Computed values

r2SCAN predicts that orthorhombic HgIr2Ca2 in Immm (remark: the magnetic order is undecided) has a magnetization M of 0.08 μ_B/atom.

r2SCAN+rVV10 predicts that TiBe in Pm-3m has a magnetization M of 0.00 μ_B/atom.

PBE predicts that cubic B2O3 in I213 has a ρ of 1.40 g cm⁻³ and a cohesive energy per atom of 6.74 eV per atom. In the lab, B2O3 (amorphous) shows a density of 1.84 g/cm³ (293 K). In the lab, B2O3 (phase not stated) shows a cohesive energy of 3145.7 kJ/mol (298.15 K, enthalpy of atomisation at 298 K).

r2SCANh gives trirutile-type V2LiF6 a ρ of 3.70 g cm⁻³.

r2SCAN predicts that cubic PbNaCs2F6 in Fm-3m has a ρ of 5.36 g cm⁻³, an energy relative to competing phases of 23 meV/atom and a cohesive energy per atom of 3.78 eV per atom.

r2SCAN+rVV10 gives orthorhombic Mn4CsPSe3 in Amm2 a maximum magnetic moment on an individual atom of 3.92 Bohr magnetons, a saturation magnetization of 0.00 T and a ferromagnetic stabilization energy relative to the lowest competing magnetic order of -455 meV per magnetic atom.

r2SCAN predicts that hexagonal FeRe3 in P63/mmc has a maximum magnetic moment on an individual atom of 2.27 Bohr magnetons, a saturation magnetization of 0.36 T, a modulus of the electron spin polarization P(EF) of 59 % and a ferromagnetic stabilization energy relative to the lowest competing magnetic order of 54 meV per magnetic atom.

r2SCAN gives CuCrO(AsO4) in Pnma a formation energy of -1.51 eV per atom.